Simulation summary

With r2SCAN meta-GGA, we obtain for C substituting for P in Ni5ZnP (P4/mmm) (1 in 4) a substitution energy of 2.97 eV.

With HSE06 hybrid DFT, we obtain for Y₂Hf₂N₃(010) (C2/m) (5.0 Å film) (remark: doubtful: it includes the strain energy of another functional's geometry) a surface energy of 2.00 J/m².

With GGA-PBEsol, we obtain for La substituting for Sc in ScTaAl4 (F-43m) (1 in 4) a density of states within about 0.4 eV of the Fermi level of 0.365 states/eV per atom.

Calculations on BaSe₂O₅ (C2/c) with OFR2 yield a hole mass (harmonic mean over directions) of 1.443 m_e.

With HSE12s+SOC, we obtain for a (100) surface slab of ScTe₄ (about 13 Å thick) (remark: doubtful: this k-mesh is coarse for a metal) an electron affinity of 4.81 eV.

With WC, we obtain for Sr₂SnO₄ (Cmce) a formation energy of -2.55 eV per atom.

Calculations on Ti4C3Bi (R-3m) with DFT-LDA (remark: doubtful: it includes the strain energy of another functional's geometry) yield a formation energy of -0.74 eV per atom.

With PET-MAD-S 1.6 (machine-learned potential), we obtain for a substitutional Al impurity at the Zn site in MgAgZn₂ (I4/mmm) (1 in 16) a substitution energy of 0.19 eV.

With r2SCAN meta-GGA, we obtain for Pb₃SnS₃Se(112̄0) (R3m) (8.4 Å film) a calculated smallest direct gap of 1.470 eV.

Calculations on a substitutional Bi impurity at the Sn site in kesterite Cu₂ZnSnS₄ (1 in 5) with mBEEF yield a net spin moment of the cell of 0.937 μB and a largest spin moment on one atom of 0.077 μB.

With PET-OMAD-S (machine-learned potential), we obtain for ZnGaAsS(112̄0) (R3m) (13.7 Å film) a surface energy of 0.54 J/m².

Calculations on Y3NiAlS7 (P63) with GGA-PBEsol yield a formation energy of -1.62 eV per atom.

Calculations on MgHf₂O₅ (Cmcm) with r2SCAN meta-GGA yield a volume of 13.1 Å³ per atom.

With HSE06 hybrid DFT, we obtain for FeZn₂(001) (Cmcm) (6.3 Å film) a work function of 4.52 eV.

Calculations on a neutral Co vacancy defect (14-fold site) in MnCo₃Ga₂ (Cmmm) (24-atom cell, from the pure elements) with r²SCAN+rVV10 (remark: doubtful: it includes the strain energy of another functional's geometry) yield a formation energy of 0.71 eV.

With PET-OMAD-S (machine-learned potential), we obtain for NbMo2Pt2Si6 (Cm) a shear modulus (Hill average) of 74.03 GPa, a Young's modulus (Hill average) of 196.8 GPa, a Poisson's ratio (Hill average) of 0.329, a longitudinal speed of sound in a polycrystal of 5.702 km/s, a transverse speed of sound in a polycrystal of 2.877 km/s and an elastic Debye temperature of 396.2 K.

Calculations on a substitutional Se impurity at the Al site in YAlO₃ perovskite (1 in 8) with r²SCANh yield a calculated widest gap near the Fermi level of 1.980 eV, a calculated gap between filled and empty levels of 1.980 eV, a net spin moment of the cell of 1 μB and a largest spin moment on one atom of 0.345 μB.

Calculations on the (10-10) surface of Sc2Pt3Sn (P-3m1) (11.9 Å film) with GGA-PBEsol yield a density of states within about 0.2 eV of the Fermi level of 0.472 states/eV per atom.

Calculations on FeSi-type OsSi with HSE06 hybrid DFT yield a formation energy of -0.53 eV per atom. Experimentally, it has a formation enthalpy of -65.2 kJ/mol (298 K).

With HSE06 hybrid DFT, we obtain for the (11-20) surface of InGa4P5 (R3m) (7.8 Å film) a calculated band gap of 1.91 eV.

With GGA-PBEsol, we obtain for Au₃Sn₂Sb (C2/c) a lowest optical phonon at the zone centre (negative if imaginary) of 38.93 cm⁻¹.

Calculations on HfZr₇N₄ (P3m1) with r²SCAN+SOC (remark: doubtful: it includes the strain energy of another functional's geometry) yield a formation energy of -1.35 eV per atom.

Calculations on NaHf2ZrO6 (Cm) with vdW-DF yield a density of states within about 0.4 eV of the Fermi level of 0.275 states/eV per atom.

Calculations on Nb₂MoCo(110) (Fm3̄m) (6.6 Å film) with optPBE-vdW (remark: doubtful: it includes the strain energy of another functional's geometry) yield a surface energy of 2.42 J/m².

With r2SCAN meta-GGA, we obtain for BaAg₂O₂ (I4₁/amd) a volume of 18.5 Å³ per atom.

With rev-vdW-DF2, we obtain for a 2D sheet of Sn₄PtS₁₀ (C2/m) (2 layers) a hole mass (harmonic mean over directions) of 1.222 m_e.

Calculations on Zr₅NbC₆ (C2/m) with optPBE-vdW yield a density of states within about 0.4 eV of the Fermi level of 0.208 states/eV per atom.

Calculations on Nb2Si3C5 (P3m1) with v2-sregTM yield a density of states within about 0.4 eV of the Fermi level of 0.339 states/eV per atom.

With MACE-MPA-0 (machine-learned potential), we obtain for Re substituting for Al (site 1 of 2) in CaAl2O4 (P21/m) (1 in 8) a substitution energy of 7.10 eV.

With SG4, we obtain for Hf₂TiNi(110) (P4/mmm) (11.0 Å film) (remark: doubtful: it includes the strain energy of another functional's geometry) a surface energy of 1.91 J/m².

With r2SCAN meta-GGA, we obtain for WCuAl(0001) (P3₁12) (10.6 Å film) a work function of 4.55 eV.

Calculations on Mg₂Pd₆B (Fm3̄m) with HSE06 hybrid DFT yield a calculated band gap of 0.00 eV.